| Compound | Symmetry | Case | Method | Remark | Result |
|---|---|---|---|---|---|
| strontium copper tungstate | No. 87 | +3% uniaxial strain parallel to [100] | SevenNet-0 (machine-learned potential) | - | strain energy 4.542 meV/atom; σ (uniaxial, tension positive) 3.593 GPa |
| GaB3N2P2 | Imm2 | -0.8% biaxial strain in the (010) plane | LDA | - | strain energy 1.895 meV/atom; mean in-plane stress σ∥ (positive = tensile) -2.769 GPa |
| Hf₆C₅ | No. 12 | biaxial ε∥ = +1.6%, (001) plane | PET-MAD-S 1.6 (machine-learned potential) | - | strain energy 8.629 meV/atom; mean in-plane stress σ∥ (positive = tensile) 6.211 GPa |
| Zn₇S₄Se₃ | No. 160 | biaxial ε∥ = -2.4%, (0001) plane | optB88-vdW | - | strain energy 9.947 meV/atom; mean in-plane stress σ∥ (positive = tensile) -3.126 GPa |
| tetragonal hafnia | - | -1% uniaxial strain parallel to [001] | PET-OMAD-S (machine-learned potential) | - | strain energy 0.947 meV/atom; σ (uniaxial, tension positive) -2.915 GPa |
| In₄GaP₂As₃ | No. 160 | biaxial ε∥ = +1%, (11-20) plane | GFN1-xTB (tight binding) | - | strain energy 1.456 meV/atom; mean in-plane stress σ∥ (positive = tensile) 0.920 GPa |
| rhombohedral germanium monotelluride | - | -2.4% (0001) biaxial strain, out-of-plane dimension fixed | PBEsol | - | strain energy 13.02 meV/atom; mean in-plane stress σ∥ (positive = tensile) -3.411 GPa |
| ScInGaN₃ | No. 156 | biaxial ε∥ = -1.6%, (10-10) plane | SCAN | - | strain energy 7.721 meV/atom; mean in-plane stress σ∥ (positive = tensile) -6.707 GPa |
| NiCu₄ | No. 12 | biaxial ε∥ = +1.5%, (001) plane | PET-OMAD-S (machine-learned potential) | - | strain energy 2.617 meV/atom; mean in-plane stress σ∥ (positive = tensile) 2.424 GPa |
| Co₄Cu₃ | No. 156 | sheared by +4.5% between the [1-100] and [11-20] axes | PET-OMat-S (machine-learned potential) | - | strain energy 5.039 meV/atom; shear stress 3.178 GPa |
| HfTi₂V₂N₅ | No. 71 | sheared by +1.5% between the [100] and [001] axes | SevenNet-l3i5 (machine-learned potential) | - | strain energy 0.923 meV/atom; shear stress 1.998 GPa |
| ordered Sn₀.₇₅Ge₀.₂₅Te | No. 160 | biaxial ε∥ = -2.4%, (10-10) plane | PBEsol | - | strain energy 7.397 meV/atom; mean in-plane stress σ∥ (positive = tensile) -1.688 GPa |
| ordered Ta₀.₂Nb₀.₈N | No. 38 | biaxial ε∥ = +0.75%, (001) plane | PET-OMat-S (machine-learned potential) | - | strain energy 2.814 meV/atom; mean in-plane stress σ∥ (positive = tensile) 5.302 GPa |
| manganese(II) telluride | No. 194 | sheared by +0.75% between the [0001] and [1-100] axes | PET-OMat-S (machine-learned potential) | doubtful: it relaxed to a cell whose proportions differ from the given one's by over 8% | strain energy 0.116 meV/atom; shear stress 0.184 GPa |
| KH₂PO₃Te | No. 8 | under uniaxial strain of +2.4% in the [010] direction, other dimensions fixed | PBEsol | - | strain energy 1.299 meV/atom; σ (uniaxial, tension positive) 1.317 GPa |
| TaNbV₂O₁₀ | No. 6 | sheared by +1.12% between the [010] and [100] axes | SevenNet-0 (machine-learned potential) | - | strain energy 0.188 meV/atom; shear stress 0.422 GPa |
| Al3P2As | P3m1 | -2.4% biaxial strain in the (0001) plane, other dimensions held | GFN1-xTB (tight binding) | - | strain energy 14.11 meV/atom; mean in-plane stress σ∥ (positive = tensile) -4.656 GPa |
| hexagonal-diamond germanium | No. 194 | biaxial ε∥ = +0.75%, (0001) plane | Tersoff (force field) | - | strain energy 1.450 meV/atom; mean in-plane stress σ∥ (positive = tensile) 1.348 GPa |
| NbSiC₂ | No. 156 | biaxial ε∥ = +2%, (0001) plane | PBE | - | strain energy 10.76 meV/atom; mean in-plane stress σ∥ (positive = tensile) 7.324 GPa |
| elemental silver | No. 12 | +2.4% (001) biaxial strain, out-of-plane dimension fixed | CHGNet 0.3.0 (machine-learned potential) | - | strain energy 9.964 meV/atom; mean in-plane stress σ∥ (positive = tensile) 3.312 GPa |
| TiSiO4 | Cmmm | -0.75% biaxial strain in the (001) plane | vdW-DF-cx | - | strain energy 1.473 meV/atom; mean in-plane stress σ∥ (positive = tensile) -3.433 GPa |
| ordered In₁.₅Ga₀.₅O₃ | No. 146 | sheared by +1.2% between the [0001] and [11-20] axes | SevenNet-0+D3(BJ) (machine-learned potential) | - | strain energy 0.303 meV/atom; shear stress 0.661 GPa |
| pyrochlore AgTaO3 | Fd-3m | +1.2% biaxial strain in the (110) plane | PBE | - | strain energy 2.984 meV/atom; mean in-plane stress σ∥ (positive = tensile) 2.718 GPa |
| Ir₂TlPb₂ | No. 164 | +2.4% uniaxial strain parallel to [0001] | r2SCAN | doubtful: it includes the strain energy of another functional's geometry | strain energy 1.938 meV/atom |
| MnFe₅ | No. 10 | biaxial ε∥ = +0.5%, (010) plane | MEAM (force field) | - | strain energy 0.595 meV/atom; mean in-plane stress σ∥ (positive = tensile) 1.609 GPa |
| ordered Si₃.₅Ge₁.₅C₂ | No. 44 | biaxial ε∥ = +1.5%, (001) plane | MACE-MPA-0 (machine-learned potential) | - | strain energy 2.738 meV/atom; mean in-plane stress σ∥ (positive = tensile) 2.032 GPa |
| ordered Sr₀.₇₅Ca₀.₂₅Se | No. 65 | biaxial ε∥ = -0.8%, (001) plane | PBE | - | strain energy 1.281 meV/atom; mean in-plane stress σ∥ (positive = tensile) -0.717 GPa |
| Cu₂GaAlO₄ | No. 164 | biaxial ε∥ = +3.6%, (10-10) plane | LDA+U | - | strain energy 35.31 meV/atom; mean in-plane stress σ∥ (positive = tensile) 14.48 GPa |
| In₃Al₂GaSe₆ | - | isolated sheet, uniaxial Δa/a0 = +2.25% at fixed transverse dimensions, with a the shortest lattice vector | PBE | - | strain energy 2.852 meV/atom; 2D uniaxial stress σ (positive in tension) 1.229 N/m |
| ordered W₀.₅Mo₀.₅S₂ | - | isolated sheet, +1.5% in-plane uniaxial strain perpendicular to the shortest lattice vector | r2SCAN | - | strain energy 2.826 meV/atom; 2D uniaxial stress σ (positive in tension) 2.075 N/m |
| ordered Si₀.₅Ge₀.₅ | No. 156 | biaxial ε∥ = +3%, (0001) plane | MACE-MPA-0 (machine-learned potential) | - | strain energy 20.19 meV/atom; mean in-plane stress σ∥ (positive = tensile) 4.651 GPa |
| selenium | No. 152 | biaxial ε∥ = -3%, (0001) plane | PBE+D3(BJ) | - | strain energy 4.753 meV/atom; mean in-plane stress σ∥ (positive = tensile) -1.123 GPa |